DFT results

LiNbO3-type ZnTiO3 (space group R3c), -1.5% biaxial strain in the (0001) plane by MACE-MPA-0 (machine-learned potential) → E_strain 5.270 meV atom⁻¹, average in-plane stress (σ_xx + σ_yy)/2 (tensile > 0) -5.335 GPa
AlGa2N4Sc (space group P-4m2), (110)-plane biaxial strain: -1% by DFT (r2SCAN) → E_strain 1.775 meV atom⁻¹, average in-plane stress (σ_xx + σ_yy)/2 (tensile > 0) -2.312 GPa
K2NiF4-type Ba2O4Zr, shear strain of +6.75% between the [110] and [001] directions by PET-OMAD-S (machine-learned potential) → E_strain 10.66 meV atom⁻¹, σ_shear 3.059 GPa
MgZn2S2Se (space group P3m1), -0.5% biaxial strain in the (0001) plane by DFT-PBEsol → E_strain 0.506 meV atom⁻¹, average in-plane stress (σ_xx + σ_yy)/2 (tensile > 0) -0.641 GPa
CrB-type GeY (space group Cmcm), -2.4% uniaxial strain parallel to [100] by MS-B86bl (remark: doubtful) → E_strain 4.772 meV atom⁻¹
Cl6LiNa2Rh (space group R3), +1.6% uniaxial strain parallel to [0001] by r²SCAN+rVV10+SOC → E_strain 0.389 meV atom⁻¹, uniaxial stress σ (positive in tension) 0.339 GPa
BPSi2 (space group I-42d), +2.4% strain along [100], no Poisson relaxation by DFT-PBEsol → E_strain 5.620 meV atom⁻¹, uniaxial stress σ (positive in tension) 5.215 GPa
CsSe4TlY2 (space group P-6m2), +0.5% uniaxial strain parallel to [0001] by optB88-vdW → E_strain 0.136 meV atom⁻¹, uniaxial stress σ (positive in tension) 0.305 GPa